When NbTiPb2O6 (P4/mmm) is calculated with r2SCAN meta-GGA, the density of states within about 0.2 eV of the Fermi energy is 0.240 states/eV per atom.
We ran SevenNet-0 (machine-learned potential) on InYSe2 (Amm2) and found that its lowest q = 0 optical phonon frequency ν_opt (minus sign if imaginary) is 39.64 cm⁻¹.
When Ti3HfCN3 (Pm-3m) is calculated with HSE03, the density of states within about 0.2 eV of the Fermi energy is 0.317 states/eV per atom, the Voigt–Reuss–Hill shear modulus is 197.7 GPa, the polycrystalline Young's modulus (Hill) is 484.0 GPa, the elastic stiffness constant C11 is 580.9 GPa, the elastic stiffness constant C12 is 147.5 GPa and the elastic stiffness constant C44 is 186.0 GPa.
When AlSr2AsO6 (Fm-3m) is calculated with TASK, the calculated direct band gap is 3.088 eV.
We ran r2SCAN meta-GGA on ZrSi3C4 (R3m) and found that its volume per atom is 11.8 A^3/atom.
When ordered InI0.5Br0.5 (P-1) is calculated with DFT-LDA, the volume per atom is 36.2 A^3/atom.
When SrPbF6 (R-3) (on the lattice of SrSnF6) is calculated with SG4, the lowest q = 0 optical phonon frequency ν_opt (minus sign if imaginary) is 45.95 cm⁻¹.
We ran WC on ordered Mg0.25Cd0.5Hg0.25O (Cmmm) and found that its Voigt–Reuss–Hill shear modulus is 41.13 GPa, its polycrystalline Young's modulus (Hill) is 112.6 GPa, its highest Gamma-point phonon wavenumber of the calculated cell is 471.3 cm⁻¹, its polycrystalline Poisson's ratio ν (Hill average) is 0.369, its speed of sound (longitudinal, polycrystalline) is 4.810 km s⁻¹ and its polycrystalline transverse sound velocity is 2.194 km s⁻¹.
When Sb4S3SeTe2 (R3m) is calculated with rVV10, the E_f is -0.24 eV/atom.
When MgGeN2 (R-3m) (-2% (10-10) biaxial strain) is calculated with PBEsol on HSE06 bands with spin–orbit coupling, the electron mobility (directional average, 300 K) is 384.3 cm²/Vs, the average electron mobility in the strained plane at 300 K is 339.0 cm²/Vs, the out-of-plane electron mobility at 300 K under in-plane strain is 474.9 cm²/Vs, the hole mobility at 300 K averaged over x, y and z is 58.29 cm²/Vs, the μp (∥ strained plane, avg., 300 K) is 76.71 cm²/Vs and the μh (300 K, perpendicular to the strained plane) is 21.43 cm²/Vs.
When Al3PAsSb (Imm2) is calculated with DFT (PBEsol), the volume per atom is 23.9 A^3/atom.
When zincblende InP (+2% equibiaxial strain in (110), other strain components zero) is calculated with r2SCAN0, the calculated direct band gap is 2.106 eV, the E(ε) − E(0) is 10.41 meV atom⁻¹ and the mean in-plane stress σ∥ (positive = tensile) is 3.308 GPa. Measurements on unstrained InP (zinc-blende, F-43m) find a band gap of 1.29 eV.
When Ni5Pd (P-6m2) is calculated with DFT (PBEsol), the volume per atom is 11.3 A^3/atom.
When PtMgBaO3 (C2/m) is calculated with DFT (PBEsol), the lowest q = 0 optical phonon frequency ν_opt (minus sign if imaginary) is 48.74 cm⁻¹.
We ran SCAN on SnGaAuPd2 (P3m1) and found that its density of states within about 0.2 eV of the Fermi energy is 0.373 states/eV per atom.
When AlNaSe2 (I-42d) is calculated with DFT (PBEsol), the E_f is -1.01 eV/atom.
We ran SevenNet-l3i5 (machine-learned potential) on Cu2PdLa (R3m) and found that its volume per atom is 19.3 A^3/atom.
We ran rMS-RPBEl on Ni3InN (Pm-3m) and found that its E_f is -0.02 eV/atom.
We ran TASK on ordered In0.25Al0.75As0.5Sb0.25P0.25 (Pm) and found that its mh* (harmonic average over directions) is 0.252 m_0.
When ordered In0.375Ga0.625P0.25As0.75 (R3m) (-0.8% (0001) biaxial strain) is calculated with DFT (PBEsol) (remark: without LO-TO splitting), the highest-frequency Γ mode without LO–TO splitting is 351 cm⁻¹.
We ran r2SCAN meta-GGA on HfNb2C2 (Immm) (remark: without LO-TO splitting) and found that its highest-frequency Γ mode without LO–TO splitting is 635 cm⁻¹.
When ordered Cs2MgPbAs1.5P0.5 (Fmm2) is calculated with DFT (PBEsol), the E_f is -0.39 eV/atom.
When 1T-TiTe2 (P-3m1) (+4.5% [1-100]/[0001] shear strain) is calculated with GW (G0W0 from PBEsol), the density of states within about 0.2 eV of the Fermi energy is 0.347 states/eV per atom and the average Fermi velocity is 4.165 10⁵ m/s.
We ran DFT (PBEsol) on AuGeSiP3 (Cm) and found that its bulk modulus is 92 GPa.